DFT results

At the ωB97M-V//PBE0-D3(BJ) level, the gas-phase reaction SiMe4 + H2O → SiMe3(OH) + CH4 shows a reaction enthalpy at 298 K of -102.2 kJ/mol, a Gibbs energy of reaction at 298 K and 1 bar of -106 kJ/mol, a Gibbs energy of reaction at 500 K and 1 bar of -108 kJ/mol and a Gibbs energy of reaction at 700 K and 1 bar of -109 kJ/mol.
At the r²SCAN-D4//PBE0-D3(BJ) level, the gas-phase reaction Si(nPr)Cl3 + H2O → SiCl3(OH) + C3H8 shows a reaction enthalpy at 298 K of -91.1 kJ/mol.
At the ωB97M(2)//PBE0-D3(BJ) level, the gas-phase reaction BiH2(NiPr2) → BiH + HNiPr2 (remark: not checked against measurements; spin-orbit coupling is treated only roughly) shows a reaction enthalpy at 298 K of -28.5 kJ/mol.
According to PBE0-D3(BJ), the gas-phase reaction TeHBr → Te + HBr (remark: not checked against measurements; spin-orbit coupling is treated only roughly) has a reaction enthalpy at 298 K of 122.9 kJ/mol and a reaction entropy at 298 K and 1 bar of 97 J/(mol K).
According to RPBE//PBE0-D3(BJ), the gas-phase reaction CH2F2 → CH2F + F (remark: not checked against measurements) has a reaction enthalpy at 298 K of 475.5 kJ/mol.
At the ωB97M-V//ωB97X-D3(BJ) level, the gas-phase ligand exchange NbF5 + SiH2Cl2 → NbHF4 + SiHCl2F (remark: not checked against measurements) shows a reaction enthalpy at 298 K of 13.6 kJ/mol, a Gibbs energy of reaction at 100 °C and 1 bar of 8.2 kJ/mol, a Gibbs energy of reaction at 200 °C and 1 bar of 6.5 kJ/mol, a Gibbs energy of reaction at 300 °C and 1 bar of 4.8 kJ/mol and a Gibbs energy of reaction at 400 °C and 1 bar of 3.1 kJ/mol.
According to PBE0-D3(BJ), the gas-phase reaction TaH5 + H2S → TaH4(SH) + H2 (remark: not checked against measurements) has a reaction enthalpy at 298 K of -140.2 kJ/mol and a reaction entropy at 298 K and 1 bar of -28 J/(mol K).
At the r²SCAN-D4//PBE0-D3(BJ) level, the gas-phase reaction SnBr4 + NH3 → SnBr3(NH2) + HBr (remark: not checked against measurements) shows a reaction enthalpy at 298 K of 86.7 kJ/mol.
At the ωB97M-V//ωB97X-D3(BJ) level, the gas-phase reaction Ru(tmm)(CO)2 + Si(OH)(CH3)(OSiH3)2 → RuH(OSi(CH3)(OSiH3)2)(tmm)(CO)2 (second reactant: a molecular model of a silanol beside a methyl; surface modeled: a low-k organosilicate; tmm: trimethylenemethane) (remark: not checked against measurements; the pair has a much lower bound form, so the molecule may stay on the site instead; a species has a lower, rearranged form; a species is a high-lying triplet, not what would really form) shows a reaction enthalpy at 298 K of 133.3 kJ/mol, a Gibbs energy of reaction at 100 °C and 1 bar of 200.5 kJ/mol, a Gibbs energy of reaction at 200 °C and 1 bar of 219.2 kJ/mol, a Gibbs energy of reaction at 300 °C and 1 bar of 237.6 kJ/mol and a Gibbs energy of reaction at 400 °C and 1 bar of 255.8 kJ/mol.
According to PBE0-D3(BJ)//ωB97X-D3(BJ), the bimolecular gas-phase abstraction step H + SnCl2 → SnCl + HCl has a reaction enthalpy at 298 K of -25.5 kJ/mol.
According to r²SCAN-D4//PBE0-D3(BJ), the gas-phase reaction TiHBr3 → TiBr2 + HBr (remark: not checked against measurements) has a reaction enthalpy at 298 K of 248.2 kJ/mol.
According to PBE0-D3(BJ)//ωB97X-D3(BJ), the addition reaction MoO2Br2 + SiH2Cl2 → MoO(SiH2ClO)Br2Cl in the gas phase (remark: not checked against measurements) has a reaction enthalpy at 298 K of -20.3 kJ/mol.
According to ωB97M-V//PBE0-D3(BJ), the gas-phase reaction SbH2(OtBu) → SbH + tBuOH (remark: not checked against measurements) has a reaction enthalpy at 298 K of 86.9 kJ/mol, a Gibbs energy of reaction at 298 K and 1 bar of 44 kJ/mol, a Gibbs energy of reaction at 500 K and 1 bar of 14 kJ/mol and a Gibbs energy of reaction at 700 K and 1 bar of -16 kJ/mol.
According to PBE0-D3(BJ), the gas-phase reaction BiH2(NEt2) → BiH2(NHEt) + C2H4 (remark: not checked against measurements) has a reaction enthalpy at 298 K of 85.0 kJ/mol and a reaction entropy at 298 K and 1 bar of 166 J/(mol K).
At the PW6B95-D3(BJ)//ωB97X-D3(BJ) level, the gas-phase formation of Zr(HCOO)F3 and HF from ZrF4 and HCOOH by protonolysis (remark: the same calculation in ωB97M-V missed its lab check on transition metals' reaction enthalpies) shows a reaction enthalpy at 298 K of 17.0 kJ/mol.
At the PBE0-D3(BJ) level, the gas-phase reaction Ru(allyl)2(CO)2 + NH3 → Ru(allyl)(NH2)(CO)2 + propene (remark: not checked against measurements) shows a reaction enthalpy at 298 K of 86.9 kJ/mol and a reaction entropy at 298 K and 1 bar of 48 J/(mol K).